DFT results

We ran BEEF-vdW on tetragonal SrAg2Zn2 (No. 129) (remark: doubtful: it includes the strain energy of another functional's geometry) and found that its formation energy per atom is -0.20 eV/atom. We ran PET-OMAD-S (machine-learned potential) on monoclinic HfZrS2Se2 (No. 8) (remark: doubtful: it includes the strain energy of another functional's geometry) and found that its formation energy per atom is -1.46 eV/atom. We ran OFR2 on rhombohedral HfTa2MoC3 (No. 160) (remark: doubtful: it includes the strain energy of another functional's geometry) and found that its formation energy per atom is -0.61 eV/atom. When monoclinic Pb4SnSSe4 (No. 12) is calculated with MS-PBEl (remark: doubtful: it includes the strain energy of another functional's geometry), the formation energy per atom is -0.45 eV/atom. When Si4PN3 (C2/m) is calculated with HSE06, the formation energy per atom is -0.45 eV/atom. We ran rMS-RPBEl on orthorhombic CaIrO3 (No. 63) (remark: doubtful: it includes the strain energy of another functional's geometry) and found that its formation energy per atom is -1.45 eV/atom. When tetragonal Tl2CdGeSe4 (No. 121) is calculated with MACE-MPA-0 (machine-learned potential), the formation energy per atom is -0.44 eV/atom. When orthorhombic MgScGaSe4 (No. 16) is calculated with HSE06, the formation energy per atom is -1.22 eV/atom. When trigonal Ra4Mg4SbP3H4 (No. 156) is calculated with PET-MAD-S 1.6 (machine-learned potential), the formation energy per atom is -0.81 eV/atom. We ran r²SCAN+rVV10 on trigonal VRe2O8 (No. 164) and found that its formation energy per atom is -1.87 eV/atom. We ran HSE06 on cubic Ti2WAl (No. 225) (remark: doubtful: it includes the strain energy of another functional's geometry) and found that its formation energy per atom is -0.27 eV/atom. When Hf2TiS4Se2 (C2/m) is calculated with optPBE-vdW (remark: doubtful: it includes the strain energy of another functional's geometry), the formation energy per atom is -1.53 eV/atom. When tetragonal Mg2SeTe (No. 122) is calculated with LDA, the formation energy per atom is -1.03 eV/atom. When Mn2CoNi (C2/m) is calculated with BLYP (remark: doubtful: it includes the strain energy of another functional's geometry), the formation energy per atom is 0.09 eV/atom. We ran PET-OMat-S (machine-learned potential) on tetragonal MnCo4Ni4 (No. 139) and found that its formation energy per atom is -0.01 eV/atom. We ran HSE06 on tetragonal TiCoGe2 (No. 129) (remark: doubtful: it includes the strain energy of another functional's geometry) and found that its formation energy per atom is -0.30 eV/atom. When tetragonal Ca2Au4AgGa3 (No. 115) is calculated with LDA (remark: doubtful: it includes the strain energy of another functional's geometry), the formation energy per atom is -0.54 eV/atom. When monoclinic Fe6AlGa2B6 (No. 12) is calculated with GGA-PBEsol, the formation energy per atom is -0.36 eV/atom. We ran PET-OMAD-S (machine-learned potential) on SrAu2AgGe (Imm2) and found that its formation energy per atom is -0.43 eV/atom. When monoclinic CdZn6O7 (No. 5) is calculated with r²SCAN, the formation energy per atom is -1.55 eV/atom. We ran TM on orthorhombic LaFeAl4 (No. 51) (remark: doubtful: it includes the strain energy of another functional's geometry) and found that its formation energy per atom is -0.40 eV/atom. When orthorhombic Zr4Ti3SnO16 (No. 25) is calculated with HSE06, the formation energy per atom is -3.13 eV/atom. When tetragonal Ti4Pt5Zn (No. 123) is calculated with GGA-PBEsol, the formation energy per atom is -0.88 eV/atom. When CuSn4 (P4/nbm) is calculated with HSE06 (remark: doubtful: it includes the strain energy of another functional's geometry), the formation energy per atom is 0.09 eV/atom.